DFT results

* N4Sc3TlZr2 (P6_3/mmc): r2SCAN theoretical density 6.94 g cm⁻³, atomization energy per atom 6.20 eV atom⁻¹, DOS at EF 0.341 per eV per atom
* O13Sb4W2 (P1): r²SCAN+U theoretical density 6.91 g cm⁻³, energy above the convex hull of competing phases 82 meV per atom
* MgIn4ON4 (Pmc21): r²SCAN+rVV10 theoretical density 6.23 g cm⁻³, energy above the convex hull of competing phases 67 meV per atom, atomization energy per atom 4.10 eV atom⁻¹
* cubic strontium molybdate(IV) (Pm-3m): r2SCAN theoretical density 6.07 g cm⁻³, energy above the convex hull of competing phases -7 meV per atom, atomization energy per atom 5.83 eV atom⁻¹, DOS at EF 0.28 per eV per atom; vs observed: density 6.12 g/cm³ (perovskite, from unit-cell volume)
* I7Sc6TaTe7 (P3): r²SCAN+D4 theoretical density 5.32 g cm⁻³, energy above the convex hull of competing phases 66 meV per atom
* Bi2O4STh (P2/m): r2SCAN theoretical density 9.02 g cm⁻³, energy above the convex hull of competing phases 31 meV per atom, atomization energy per atom 5.30 eV atom⁻¹
* CsInB2N2 (P63/mmc): r2SCAN theoretical density 3.32 g cm⁻³, energy above the convex hull of competing phases 37 meV per atom, atomization energy per atom 5.14 eV atom⁻¹, DOS at EF 0.20 per eV per atom
* N2TeZr2 (P6_3/mmc): r2SCAN theoretical density 6.70 g cm⁻³, energy above the convex hull of competing phases -65 meV per atom, atomization energy per atom 6.30 eV atom⁻¹, DOS at EF 0.09 per eV per atom
* AuCs2F (Pnma): r²SCAN+rVV10 theoretical density 5.85 g cm⁻³, energy above the convex hull of competing phases 62 meV per atom, atomization energy per atom 3.12 eV atom⁻¹
* LiSn2Te3 (Immm): r²SCAN+rVV10 theoretical density 6.03 g cm⁻³, energy above the convex hull of competing phases 9 meV per atom, atomization energy per atom 3.16 eV atom⁻¹, DOS at EF 0.39 per eV per atom
* Ga2GeZr (Cmcm): r2SCAN theoretical density 6.88 g cm⁻³, atomization energy per atom 4.23 eV atom⁻¹, DOS at EF 0.446 per eV per atom
* LiNiSi (P4/nmm): r2SCAN theoretical density 3.58 g cm⁻³, energy above the convex hull of competing phases 81 meV per atom, atomization energy per atom 4.00 eV atom⁻¹, DOS at EF 0.36 per eV per atom
* gallium orthoarsenate (I-4): r2SCAN theoretical density 3.57 g cm⁻³, energy above the convex hull of competing phases 15 meV per atom, atomization energy per atom 4.48 eV atom⁻¹; vs observed: GaAsO4 (hexagonal, P3121): density 4.2 g/cm³
* NbTc4Ti3 (I4/mmm): r2SCAN theoretical density 8.64 g cm⁻³, energy above the convex hull of competing phases -4 meV per atom, atomization energy per atom 6.22 eV atom⁻¹, DOS at EF 0.72 per eV per atom
* cadmium(II) chloride (P-3m1): r²SCAN+rVV10 theoretical density 4.11 g cm⁻³, atomization energy per atom 2.75 eV atom⁻¹; vs observed: CdCl2 (CdCl2 type, R-3m): cohesive energy 178.2 kcal/mol; CdCl2 (R-3m): density 4.05 g/cm³ (298 K)
* Cl39HK8Sn8Sr8 (P1): r²SCAN+rVV10 theoretical density 3.28 g cm⁻³, energy above the convex hull of competing phases 20 meV per atom, atomization energy per atom 3.73 eV atom⁻¹